DFT results

At the r2SCAN level, trigonal CaGeSi (space group P3m1, trigonal) shows a formation enthalpy of -0.46 eV atom⁻¹.
At the r2SCAN+rVV10 level, Sn3S13 (space group P21/m) shows a volume per atom of 24.7 Å^3/atom.
According to HSE06, hexagonal disodium diselenide (space group P$\bar{6}$m2, hexagonal) has a calculated E$_{g}$ of 0.69 eV.
At the r2SCAN level, hexagonal BaCa$_{2}$ intermetallic (space group P6/mmm, hexagonal) shows a density of 2.36 g/cc and an E$_{coh}$ per atom of 2.02 eV atom⁻¹.
According to r2SCAN, KLi4I5 (space group I-4) has a volume per atom of 37.2 Å^3/atom.
At the r2SCAN level, monoclinic K$_{2}$C$_{3}$O$_{7}$ (space group C2, monoclinic) shows a density of 2.02 g/cc, a ΔE vs. competing phases of 44 meV/atom and an E$_{coh}$ per atom of 5.30 eV atom⁻¹.
According to PBEsol, tetragonal LiMn$_{2}$P$_{2}$ (lithium manganese phosphide) (space group I4/mmm, tetragonal) has a density of 4.59 g/cc and an electronic density of states at the Fermi level N(E$_{F}$) of 0.57 per eV per atom.
According to the Bethe-Salpeter equation (on r2SCAN's bands), orthorhombic LiLaTiO$_{4}$ (lithium lanthanum titanium oxide) (space group Ama2, orthorhombic) (gap: HSE06) has a BSE-calculated electron–hole binding energy of the lowest-lying spin-singlet exciton of 1.476 eV, an energy of the first bright exciton relative to the lowest singlet exciton of 416 meV, a splitting between the lowest singlet and the first non-dark singlet of 13 meV, a total oscillator strength density of the lowest-lying bright exciton of 0.54 per nm³, a lowest bright exciton oscillator strength for optimally polarised light of 1.6 per nm³ and an exciton singlet–triplet splitting of 89.8 meV.
According to r2SCANh, RbK5Na4Lu14O26 (space group Pm) has a density of 7.52 g/cc and a ΔE vs. competing phases of 36 meV/atom.
According to r2SCAN+U, CsOsWO6 (cesium osmium tungsten oxide) (space group Imma, orthorhombic) has a formation enthalpy of -1.91 eV atom⁻¹.
At the r2SCAN level, monoclinic LBO (space group C2, monoclinic) shows a density of 3.03 g/cc, a ΔE vs. competing phases of 75 meV/atom and an E$_{coh}$ per atom of 6.33 eV atom⁻¹. In the lab, LiB3O5 (Pna21) shows a density of 2.47 g/cm³ (single crystal, X-ray density, X-ray diffraction).
According to PBE, orthorhombic dinickel trioxide (space group Pbcn, orthorhombic) has a density of 6.18 g/cc, a ΔE vs. competing phases of 46 meV/atom, an E$_{coh}$ per atom of 4.51 eV atom⁻¹ and an electronic density of states at the Fermi level N(E$_{F}$) of 0.55 per eV per atom. In the lab, Ni2O3 (phase not stated) shows a density of 4.83 g/cm³.